LDA run on orthorhombic Sc₂InN₃ (space group Pmmm), neutral scandium-on-indium antisite defect, 48-atom cell finished: calculated width of the largest electronic gap close to EF = 0.673 eV, calculated HOMO-LUMO gap = 0.673 eV
PET-OMat-S (machine-learned potential) run on monoclinic Mg₃YLu₃Co₂ (space group Pm) finished: cell volume per atom = 23.0 A^3/atom
PET-OMat-S (machine-learned potential) run on (110) tetragonal Hf₅In surface (space group P4/mmm), 8.8 Å film finished: γ_surf = 1.47 J/m^2
r²SCAN+SOC run on Ta9Nb2 (space group C2/m), (001) surface, 10.9 Å film finished: γ_surf = 2.97 J/m^2
LMBJ run on triclinic Al₂NP (space group P1) (remark: doubtful) finished: hole effective mass mh* harmonically averaged over directions = 0.532 m_e
PBEsol run on YHf5N6 (space group C2/m), neutral N vacancy (site 2 of 2), 36-atom cell finished: electronic density of states near the Fermi level (within about 0.4 eV) = 0.301 states/eV per atom
MS-B86bl run on (110) tetragonal Pt₂Pd surface (space group I4/mmm), 3.9 Å film finished: calculated E_gap = 0.00 eV
MACE-MPA-0 (machine-learned potential) run on orthorhombic TiCo₅ (space group Cmmm) finished: cell volume per atom = 11.6 A^3/atom
HISS run on tetragonal Ca₂AgAuPb₄ (space group P-4m2) finished: electronic density of states near the Fermi level (within about 0.4 eV) = 0.373 states/eV per atom
HSE06 run on (001) tetragonal Tl₂HgSiSe₄ surface (space group I-42m), 13.4 Å film (remark: doubtful: it includes the strain energy of another functional's geometry) finished: γ_surf = 0.64 J/m^2
HSE06 run on (110) orthorhombic Zr₄N surface (space group Cmce), 11.1 Å film (remark: doubtful: it includes the strain energy of another functional's geometry) finished: γ_surf = 2.44 J/m^2
HSE06 run on SnGe7Se8 (space group Pm), neutral Ge vacancy (site 1 of 7), 32-atom cell (remark: doubtful: the cells may differ in a second way, such as a distortion that only some of them made, so their differences needn't come from the stated change) finished: calculated HOMO-LUMO gap = 0.000 eV
PET-OMat-S (machine-learned potential) run on monoclinic ordered WGe₀.₅Si₁.₅ (space group P2₁/m), aluminum-on-germanium substitution, 1 in 4 finished: ΔE_sub = -0.62 eV
HSE06 run on tetragonal Ni₂AuCu (space group I-4m2) finished: electronic density of states near the Fermi level (within about 0.2 eV) = 0.390 states/eV per atom, spin polarization around the Fermi energy = -48.47 %, largest single-site spin moment (m_max) = 0.880 Bohr magnetons
SCAN+rVV10 run on orthorhombic Y₂AgNi₃Ge₄ (space group C222), zinc-on-germanium substitution (site 2 of 3), 1 in 12 (remark: doubtful: it includes the strain energy of another functional's geometry) finished: ΔE_sub = 0.54 eV
MACE-MPA-0 (machine-learned potential) run on monoclinic In₃P₂As (space group Cc) finished: G_Hill = 26.22 GPa, aggregate Young's modulus Y (VRH) = 69.21 GPa, Poisson's ratio (Voigt–Reuss–Hill average) = 0.320, calculated Vickers hardness (empirical relation) = 3.959 GPa, longitudinal acoustic velocity (polycrystalline average) = 4.526 km s⁻¹, transverse sound velocity vt of the polycrystalline aggregate = 2.329 km s⁻¹
r²SCAN+D4+SOC run on tetragonal BaIn₄Ga₃ (space group P4/mmm), neutral vacant gallium site (8-fold site), 32-atom cell, from the pure elements (remark: doubtful: it includes the strain energy of another functional's geometry) finished: formation enthalpy = 0.20 eV
r2SCAN run on (010) monoclinic Ba₄TeI₄ surface (space group C2/m), 7.3 Å film finished: electronic density of states near the Fermi level (within about 0.2 eV) = 0.842 states/eV per atom
r2SCAN run on Mg4MnPd5 (space group P4/mmm), (110) surface, 4.3 Å film (remark: not the ground state) finished: spin polarization around the Fermi energy = -5.21 %, largest single-site spin moment (m_max) = 4.384 Bohr magnetons
HSE06 run on hexagonal YRh₂Sn (space group P6₃/mmc), antimony-on-tin substitution, 1 in 8 finished: ΔE_sub = -0.42 eV
r2SCAN run on orthorhombic NbRu₆Al₅ (space group Immm) finished: ΔEf = -0.74 eV/atom
HSE06+D3 run on Mg3H4Si2O9 (space group P31m), sheet, 1 layer finished: thickness between the outermost atoms = 5.260 Å, a-axis lattice constant = 5.313 Å
PET-MAD-S 1.6 (machine-learned potential) run on PbCdSn2Se3S (space group Cm) finished: Debye temperature from elastic constants = 176.2 K
rVV10 run on trigonal MoVTe₄ (space group P-3m1) (remark: doubtful: the moment doesn't fit the electron count, so bands are partly filled on this k-mesh) finished: calculated HOMO-LUMO gap = 0.000 eV